At the DFT (r2SCAN) level, Nb₂V₃Fe (No. 166) (+1.6% biaxial strain in the (0001) plane, other dimensions held) shows a mean in-plane stress (negative in compression) of 6.762 GPa.
At the rev-vdW-DF2 level, In₅BiS₉ (No. 8) shows an electron band mass of 0.44 m_0.
At the r2SCAN+SOC level, VFe₃ (No. 221) (remark: doubtful) shows a net magnetic moment μ of 1.19 Bohr magnetons per atom.
According to hybrid DFT (HSE06), SmMnGe (No. 129) has a D(E) averaged from about 0.2 eV below to about 0.2 eV above E_F of 0.522 states/eV per atom, a spin polarisation in the vicinity of the Fermi level of -13.98 % and a largest single-site spin moment (m_max) of 5.904 μB.